First-principles data

Task: estimate the PBEsol result for ML NbOCl₂ (structure type: NbOI₂) (at -2% strain along the halogen-bridged axis with the other axis held, in a form with no polar shift, on the polar form's lattice) (remark: not checked against measurements).
Answer: energy relative to the polar form 37.27 meV per 8-atom cell